First-principles data

According to DFT-r2SCAN, the Σ11 (113) symmetric tilt grain boundary about the [1-10] axis in fluorite CoSi2, with W substituting for Si (with 2.13 solute atoms per square nanometre) has a minimum W–Co separation of 2.33 Å, a minimum W–Si separation of 2.59 Å and a Δδn (normal expansion, relative to clean GB) of 0.04 Å.